First-principles data

| Formula | Symmetry | Case | Theory | Remark | Theoretical bandgap [eV] | experiment |
|---|---|---|---|---|---|---|
| InSbSe3 | Cmc21 | +3% uniaxial strain along [100], other dimensions held | evGW@r²SCAN | - | 0.59 | unstrained InSbSe3 (α, orthorhombic): band gap = 1.1 eV |
| NaLaHfSnO6 | R3 | - | LDA | - | 4.11 | - |
| monoclinic ZnVBr$_4$ | C2/m | on the lattice of VCdBr4 | LDA | - | 0.33 | - |
| orthorhombic ordered In$_{0.2}$Ga$_{0.8}$P | Imm2 | - | HSEsol | - | 2.06 | - |
| tetragonal TiZrAs | I4/mmm | at 15 GPa | rMS-RPBEl | - | 0.00 | - |
| rhombohedral SnPdF$_6$ | R-3 | - | mBEEF | - | 0.00 | - |
| rhombohedral CdS | R3m | +2.25% biaxial strain in the (0001) plane, other dimensions held | rVV10 | - | 0.78 | unstrained CdS (wurtzite, P63mc): band gap = 2.5 eV (bulk) |
| cubic NbLuO$_4$ | F-43m | - | r2SCAN | - | 5.20 | - |
| trigonal Hg$_7$MgSSe$_7$ | P3m1 | on the lattice of MgCd7SSe7 | HSEsol+SOC | doubtful: so small a gap may close between the k-points | 0.08 | - |
| triclinic ordered Al$_{0.75}$Ga$_{0.25}$O | P1 | +2.4% uniaxial strain along [001], other dimensions held | evGW@r²SCAN | - | 4.81 | - |
| SrPtGe3 | I4mm | +2.4% uniaxial strain along [001] | r²SCAN+SOC | - | 0.00 | unstrained SrPtGe3 (BaNiSn3 type, I4mm): band gap = 0 eV (a metal, no gap) |
| orthorhombic BiTi$_2$As$_3$ | Fmm2 | - | HSE06 | - | 0.00 | - |